DFT results

Q: What does rVV10 give for monoclinic InNi2F8 in C2/m, no. 12 (remark: not the ground state)?
A: The total magnetic moment per atom is 0.27 μ_B/atom.